DFT results

(111)-oriented Al surface in Fm-3m, No. 225, 7.0 Å slab
functional: MS2
E_surf: 0.93 J m⁻²
expt.: Al (fcc, Fm-3m): mean surface energy = 1.14 J/m²

(0001)-oriented LiHg3 surface in P6_3/mmc, No. 194, 12.0 Å slab
functional: GGA-PBE
remark: doubtful
E_surf: 0.35 J m⁻²

(111)-oriented Cu surface in Fm-3m, No. 225, 4.1 Å slab
functional: MACE-MPA-0 (machine-learned potential)
E_surf: 1.24 J m⁻²
expt.: Cu (fcc, Fm-3m): mean surface energy = 1.7 J/m²

(110)-oriented ZnPd2Ti surface in P4/mmm, No. 123, 6.8 Å slab
functional: GGA-PBEsol
E_surf: 1.42 J m⁻²

(100)-oriented TiZrSi2 surface in Pmn2_1, No. 31, 5.5 Å slab
functional: PET-OMAD-S (machine-learned potential)
E_surf: 2.02 J m⁻²

(100)-oriented CuZrSiP surface in P4/nmm, No. 129, 5.3 Å slab
functional: PET-OMat-S (machine-learned potential)
E_surf: 1.77 J m⁻²

(110)-oriented L1₀-ordered AgAu surface, 8.2 Å slab
functional: GGA-PBEsol
remark: doubtful: it includes the strain energy of another functional's geometry
E_surf: 1.39 J m⁻²

(010)-oriented Mo3TiN2 surface in Imm2, No. 44, 4.2 Å slab
functional: MACE-MPA-0 (machine-learned potential)
E_surf: 1.96 J m⁻²

(010)-oriented Sb4Se3Te3 surface in C2/m, No. 12, 4.1 Å slab
functional: GGA-PBEsol
E_surf: 0.24 J m⁻²

(010)-oriented Ti2SiGe surface in P-6m2, No. 187, 5.2 Å slab
functional: PET-OMat-S (machine-learned potential)
E_surf: 1.48 J m⁻²

LiAgF2 in I-42d, (110) surface, 3.7 Å film
functional: GGA-PBE
E_surf: 0.18 J m⁻²

(001)-oriented Nb2TaC3 surface in Immm, No. 71, 4.8 Å slab
functional: PET-MAD-S 1.6 (machine-learned potential)
E_surf: 3.49 J m⁻²